Q: What does ωB97M-V/SMD//B3LYP-D4 give for the first transition state in the aqueous cleavage of the Ge-N bond of GeF3-NH2 (a cluster model of the oxidised surface of a nitride of Ge) by OH⁻ (3 further explicit waters, etchant at 1 mol/L, associative path; at this point: Ge-O forms and H transfer)?
A: The Ge-N WBO (bond to leaving group) is 0.97, the IAO charge on the central Ge atom is 1.90 e and the partial charge on the leaving nitrogen from intrinsic atomic orbital analysis is -0.98 e.

Task: estimate the ωB97M-V/SMD//B3LYP-D4 result for GeF3-NH2(aq) (before any attack on the bond shown by the dash).
Answer: Ge-N WBO (bond to leaving group) 0.96, IAO charge on the central Ge atom 1.94 e, partial charge on the leaving nitrogen from intrinsic atomic orbital analysis -0.97 e, highest occupied MO energy -11.153 eV and LUMO energy (may be a diffuse state) 0.429 eV

Task: estimate the ωB97M-V/SMD//B3LYP-D4 result for the first intermediate in the aqueous cleavage of the Ge-N bond of GeF3-NH2 (a cluster model of the oxidised surface of a nitride of Ge) by HF (3 further explicit waters, etchant at 1 mol/L, associative path; at this point: adduct).
Answer: Ge-N WBO (bond to leaving group) 0.78, IAO charge on the central Ge atom 1.87 e and partial charge on the leaving nitrogen from intrinsic atomic orbital analysis -0.93 e